Computed values

clean Al(111), I atom (bonded to Si, and to Al of the surface; one of 2 alike) of intact adsorbed SiH2I2, coverage 0.91 × 10¹⁴ cm⁻² by r2SCAN+rVV10 -> d_I-Si 2.86 Å, I(adsorbate)-Al(surface) bond distance 2.75 Å, perpendicular height above the outermost heavy atom of the adsorbate-free substrate 3.0 Å